First-principles data

1. LuI3O9 (P21/c), on the lattice of EuI3O9: CHGNet 0.3.0 (machine-learned potential) bulk modulus K 17 GPa